Crystal  Symmetry  System  Theory  Remark  Result
InGa3Al2P6  C2  neutral In interstitial, 36-atom cell, from the pure elements  MACE-MPA-0 (machine-learned potential)  -  defect formation energy 3.0 eV
InAl2NAs2  P3m1, no. 156  (11-20) facet, 5.8 Å film  DFT-r2SCAN  -  mean NN distance 2.171 angstrom; slab thickness between the outermost nuclei 4.566 angstrom; min. internuclear distance 1.784 angstrom
Ba3Sr5Ca2Zn2  Imm2  -  DFT (LDA)  -  DOS within ~0.4 eV of EF 1.083 states/eV per atom; energy relative to the composition-weighted average of Ba4CaZn and Sr4CaZn in their P4/mmm forms -4.711 meV per atom
C11b Cr2Al  -  gold-for-chromium substitution (Au_{Cr}), 1 in 18  DFT-PBEsol  -  energy of substitution 0.5 eV
Ta4N5  -  (100)-oriented film, about 14 Å thick, with C for the outermost N  DFT-PBEsol  -  mean NN distance 2.054 angstrom; out-of-plane distance between the outermost atoms 13.23 angstrom; first-neighbor distance from a substitutional site to the film's host atoms 2.150 angstrom
NbAgIn2  P4/mmm  -  DFT-r2SCAN  -  cell length a 4.373 angstrom; cell parameter along the c axis 4.046 angstrom
Hf2Zr2VN5  C2/m, no. 12  -  PET-OMat-S (machine-learned potential)  -  formation energy from the elements -1.6 eV per atom
ZnTiO3  P-1, no. 2  (110) facet, 11.7 Å film  DFT (LDA)  -  electron affinity (EA) 3.4 eV
Fe3SnGe  R-3m, no. 166  -  PET-OMat-S (machine-learned potential)  -  minimum optical phonon frequency ω_min at the Γ point (imaginary modes negative) 90.26 1/cm
Y2PdGa  Fm-3m  -  DFT-PBEsol  -  formation energy from the elements -0.7 eV per atom
Sc2PAs  P4/mmm, no. 123  neutral antisite arsenic on the phosphorus sublattice (As_{P}), 32-atom cell  DFT-HSE06  -  DOS within ~0.4 eV of EF 0.077 states/eV per atom
CoPt2Cu  I4/mmm, no. 139  (100) facet, 5.7 Å film  DFT-r2SCAN  -  mean NN distance 2.621 angstrom; slab thickness between the outermost nuclei 3.942 angstrom; min. internuclear distance 2.613 angstrom
Ti2WNi  Fm-3m  neutral Ti-on-Ni antisite, 32-atom cell, from the pure elements  DFT-HSE06  doubtful: it includes the strain energy of another functional's geometry  defect formation energy 0.7 eV
ZrNbSb  I4/mmm, no. 139  (001) facet, 22.3 Å film  mBEEF  -  calculated VBM–CBM gap 0.0 eV
AgIn  P6/mmm, no. 191  neutral antisite silver on the indium sublattice (Ag_{In}) (site 1 of 2), 36-atom cell, In-rich  DFT (LDA)  doubtful: it includes the strain energy of another functional's geometry  defect formation energy 0.7 eV
Zr3NbAl2C2  P3m1, no. 156  -  DFT-HSE06  -  DOS within ~0.2 eV of EF 0.292 states/eV per atom
CuInSn  P4/nmm  -  DFT-HSE06  -  DOS within ~0.2 eV of EF 0.319 states/eV per atom
Pd8Zn2Sb  C2/m, no. 12  (110) facet, 11.6 Å film  optPBE-vdW  -  work function 4.8 eV
MgLa2P2  -  (100)-oriented film, about 12 Å thick (on the ordered crystal's own axes), with Y for the outermost La  DFT (LDA)  -  DOS within ~0.2 eV of EF 0.522 states/eV per atom
Al4Si  I4/m, no. 87  (100) facet, 12.5 Å film  DFT (LDA)  -  work function 4.3 eV
Ni2Mo3O8  P63mc  Sb substituting for Ni (6-fold site), 1 in 4  DFT-r2SCAN  -  total magnetization of the cell 5 μB
La4YSe5  I4/m, no. 87  (001) facet, 11.9 Å film  DFT-r2SCAN  -  work function 2.4 eV
ZrNbMn2  P4/mmm, no. 123  -  DFT-PBEsol  -  DOS within ~0.2 eV of EF 0.803 states/eV per atom; average band velocity magnitude at EF 3.790 10⁵ m/s; spin polarization ratio near the Fermi energy -22.05 %; largest on-site spin moment 0.316 μB
Si3CGe2  P3m1  neutral Ge vacancy (site 2 of 2), 24-atom cell, from the pure elements  PET-MAD-S 1.6 (machine-learned potential)  -  defect formation energy 2.4 eV
Na3AlAs2  Ibam, no. 72  tin-for-arsenic substitution (Sn_{As}), 1 in 16  DFT-PBEsol  -  energy of substitution 1.9 eV
Fe5Pt3  Cmmm  neutral Fe vacancy (site 3 of 3), 32-atom cell, Pt-rich  DFT-r2SCAN  -  defect formation energy 1.1 eV
Li6Ba4TaNbN8  C2  -  DFT (LDA)  doubtful: it includes the strain energy of another functional's geometry  energy relative to the composition-weighted average of Li3Ba2TaN4 and Li3Ba2NbN4 in their C2/c forms 0.084 meV per atom
Ti2In5  P4/mbm, no. 127  (100) facet, 14.9 Å film  DFT-PBEsol  -  specific surface energy 1.3 J/m²
SrZnSb2  I4/mmm, no. 139  (100) facet, 6.5 Å film  DFT-PBEsol  doubtful: the k-mesh, or the interpolation on it, may be too coarse  work function 3.9 eV
Mg6ZnAl  P-6m2  Ge substituting for Al, 1 in 6  DFT-PBEsol  -  DOS within ~0.4 eV of EF 0.379 states/eV per atom
La2Sc4Ge3O2  I4/mmm, no. 139  (101) facet, 8.4 Å film  DFT-r2SCAN  -  mean NN distance 2.411 angstrom; slab thickness between the outermost nuclei 7.690 angstrom; min. internuclear distance 2.156 angstrom
Ti2SnS2SeTe3  P1, no. 1  -  SCAN  -  DOS within ~0.4 eV of EF 0.415 states/eV per atom